Simulation summary

We ran r2SCAN on Hf10VSnSb4 (space group I422) and found that its calculated band gap with spin-orbit coupling is 0.00 eV.